{"formula": "TiSn9O20", "sg": "C2/m", "case": "interstitial H", "xc": "r2SCAN with HSE06 band edges", "remark": "further charges may be stable", "emission linewidth at room temperature for hole capture by the 0 charge state [eV]": 0.60}
{"formula": "Ba2GaNbO6", "sg": "Fm-3m, #225", "case": "K_{Ba}", "xc": "r2SCAN with HSE06 band edges", "FWHM at room temperature of the luminescence from electron capture by a centre of charge 0 [eV]": 0.60}
{"formula": "sphene (calcium titanosilicate)", "sg": "C2/c, #15", "case": "Nb_{Ti}", "xc": "r2SCAN with HSE06 band edges", "remark": "further charges may be stable", "emission linewidth at room temperature for hole capture by the 0 charge state [eV]": 0.73}
{"formula": "ErMoO4F", "sg": "P21/c", "case": "Mo on Er's site", "xc": "r2SCAN with HSE06 band edges", "FWHM at room temperature of the luminescence from electron capture by a centre of charge +2 [eV]": 0.62}
{"formula": "chalcopyrite CdSiSb2", "case": "Si_{i}", "xc": "r2SCAN+rVV10 with HSE06 band edges", "FWHM at room temperature of the luminescence from electron capture by a centre of charge +2 [eV]": 0.18}
{"formula": "alpha-gallia", "sg": "R-3c, #167", "case": "Mg_{Ga}", "xc": "r2SCAN with HSE06 band edges", "FWHM at room temperature of the luminescence from electron capture by a centre of charge 0 [eV]": 0.68}
{"formula": "ordered MgSe0.75S0.25", "sg": "Pmn2_1, #31", "case": "N_{S}", "xc": "r2SCAN+rVV10 with HSE06 band edges", "FWHM at room temperature of the luminescence from electron capture by a centre of charge 0 [eV]": 0.42}
{"formula": "K3Na2SnP3", "sg": "Cmce, #64", "case": "V_{P}, at (x, y, z) = (0.16, 0.22, 0.6), Wyckoff 16g", "xc": "r2SCAN+rVV10 with HSE06 band edges", "remark": "further charges may be stable", "emission linewidth at room temperature for hole capture by the 0 charge state [eV]": 0.28}
{"formula": "SrIn2Se4", "sg": "Fddd, #70", "case": "Mg_{In}, Wyck. 32h, x/a = 0.09, y/b = 0.0, z/c = 0.95", "xc": "r2SCAN+rVV10 with HSE06 band edges", "remark": "further charges may be stable", "FWHM at room temperature of the luminescence from electron capture by a centre of charge 0 [eV]": 0.35}
{"formula": "aluminum orthovanadate (AlVO4)", "sg": "I-4, #82", "case": "N_{O}", "xc": "r2SCAN with HSE06 band edges", "emission linewidth at room temperature for hole capture by the -1 charge state [eV]": 0.73}
{"formula": "ferroelectric LN", "case": "Ga_{Li}", "xc": "HSE06", "remark": "further charges may be stable", "emission linewidth at room temperature for hole capture by the +1 charge state [eV]": 0.59}
{"formula": "Sm2CoScO6", "sg": "P21/c", "case": "Co on Sc's site", "xc": "r2SCAN with HSE06 band edges", "emission linewidth at room temperature for hole capture by the -2 charge state [eV]": 0.35}
{"formula": "lithium calcium germanate (Li2CaGeO4)", "sg": "I-42m, #121", "case": "Al_{Ge}", "xc": "r2SCAN with HSE06 band edges", "FWHM at room temperature of the luminescence from electron capture by a centre of charge 0 [eV]": 0.77}
{"formula": "lutetium digermanate (Lu2Ge2O7)", "sg": "P-1, #2", "case": "O_{i}", "xc": "r2SCAN with HSE06 band edges", "remark": "further charges may be stable", "FWHM at room temperature of the luminescence from electron capture by a centre of charge -1 [eV]": 0.79}
{"formula": "AgPbAsS3", "sg": "P21/c", "case": "F on S's site, site 4e at 0.28 0.05 0.16", "xc": "r2SCAN with HSE06 band edges", "remark": "further charges may be stable", "emission linewidth at room temperature for hole capture by the -1 charge state [eV]": 0.38}
{"formula": "pyrite-type iron diselenide", "case": "F_{Se}", "xc": "r2SCAN with HSE06 band edges", "emission linewidth at room temperature for hole capture by the 0 charge state [eV]": 0.21}